crystal; space group; case; theory; calculated minimum direct band gap [eV]
Ca2PH; No. 156; lattice parameters set to Sr2PH values; LDA; 2.000